First-principles data

hexagonal manganese selenide (MnSe) [P63mc] by r2SCAN+rVV10 => shear modulus 13 GPa, Young's modulus 37 GPa
orthorhombic AlSiCN [Pmc21] by r²SCAN => shear modulus 163 GPa, Young's modulus 391 GPa